formula & symmetry & system & theory & remark & surface energy γ [J/m2] & experiment \\
\hline
(010) Zr2HfCN2 surface & #44 & 6.9-Å-thick slab & LDA & doubtful: it includes the strain energy of another functional's geometry & 2.00 & - \\
beta-Si3N4 & P63/m & (0001) surface, 4.4 Å film & PBE & - & 2.83 & Si3N4 (phase not stated): mean surface energy 1.8 J/m² (clean powder) \\
(100) InHg2 surface & #139 & 5.5-Å-thick slab & PBEsol & - & 0.50 & - \\
GaAlO3 & R-3 & (0001) surface, 4.4 Å film & PBEsol & - & 1.21 & - \\
(11-20) wurtzite GaAs surface & #186 & 10.0-Å-thick slab & PET-OMat-S (machine-learned potential) & - & 0.48 & GaAs (F-43m): surface energy 0.73 J/m² (single crystal, (110) face, indentation bend fracture) \\
(10-10) CuNiSb2 surface & #164 & 10.5-Å-thick slab & AM05 & - & 0.95 & - \\
RbPb2AsBr2 & P-6m2 & (11-20) surface, 4.3 Å film & optB88-vdW & doubtful: it includes the strain energy of another functional's geometry & 0.37 & - \\
(100) Al2NiPt surface & #31 & 8.3-Å-thick slab & PET-OMat-S (machine-learned potential) & - & 1.57 & - \\
(001) GaW4S8 surface & #216 & 4.9-Å-thick slab & PET-OMat-S (machine-learned potential) & - & 0.39 & - \\
(110) B2 LiMg surface & #221 & 14.5-Å-thick slab & PET-OMat-S (machine-learned potential) & - & 0.61 & - \\
(100) ThGe2 surface & #65 & 6.0-Å-thick slab & r²SCAN & - & 1.11 & - \\
(010) ordered Sc0.6In0.2Al0.2N surface & #44 & 9.0-Å-thick slab & PBEsol & - & 1.11 & - \\